According to vdW-DF2, a sheet of MgS2C2O6F6 (R-3) (2 layers) has a CBM effective mass of 0.71 m0.
At the r2SCAN level, Ni₃RuSi₄ (R3) shows a mean density of states in a window of roughly ±0.4 eV centred on EF of 0.285 states/eV per atom.
According to optB88-vdW, neutral V(O) in AgO₈Pd₆Y (Pm3̄) (supercell size: 32 atoms) has a computed HOMO-LUMO gap of 0.000 eV.
According to r2SCAN, the beta-diplutonium trioxide(101̄1) surface (8.5 Å thick film) has a net magnetic moment μ of 2.00 μ_B/atom.
At the r2SCAN+D3(BJ)-ATM level, a neutral Sc vacancy in Sc3InS (Pm-3m) (40-atom cell, from the pure elements) (remark: doubtful) shows a formation enthalpy of 1.02 eV.
At the HSE06 level, the CoIr₂(0 0 1) surface (C2/m) (12.0 Å thick film) shows a work function of 5.12 eV.
According to r2SCAN+rVV10, a two-dimensional (2D) nanosheet of Mo₂STe₃ (Pmn2₁) (2 layers thick) (remark: doubtful) has an ionization potential (IP) of 4.48 eV.
At the HSE12s+SOC level, the (010) surface of Ti2Mo3Si4 (P21/c) (13.2 Å film) shows a mean density of states in a window of roughly ±0.2 eV centred on EF of 0.450 states/eV per atom.
At the TM level, Li₂S₄SbSc (P2/m) shows a ΔEf of -1.32 eV per atom.
At the vdW-DF3-opt2 level, the Mo₃V₃W₂(1 0 0) surface (Immm) (6.1 Å thick film) shows a mean density of states in a window of roughly ±0.2 eV centred on EF of 1.069 states/eV per atom.
According to r2SCAN+D3(BJ), neutral V(Fr) in AgCl₆Fr₂Sb (Fm3̄m) (30-atom cell, chemical potentials of the pure elements) has a formation enthalpy of 4.56 eV.
According to PBEsol, the Al₃Cu₃Ir₂(112̄0) surface (P3m1) (10.4 Å thick film) has a mean density of states in a window of roughly ±0.2 eV centred on EF of 0.433 states/eV per atom.